First-principles data

Within DFT-r2SCAN, tetragonal Mn<sub>3</sub>TiV<sub>2</sub> (P4/mmm, no. 123) (remark: doubtful) is found to have a crystallographic density D<sub>x</sub> of 6.472 g/cc, an average distance from each atom to its closest neighbor of 2.567 Å, a unit-cell parameter a of 2.971 Å, a c-axis lattice parameter of 9.141 Å and an avg. NN distance at the V site (8 neighbors) of 2.564 Å. Within DFT-r2SCAN, tetragonal Al<sub>2</sub>MoTi<sub>3</sub> (P4/mmm, no. 123) is found to have a crystallographic density D<sub>x</sub> of 5.056 g/cc, an average distance from each atom to its closest neighbor of 2.737 Å, a unit-cell parameter a of 3.222 Å, a c-axis lattice parameter of 9.289 Å and an avg. NN distance at the Al site (14 neighbors) of 2.960 Å.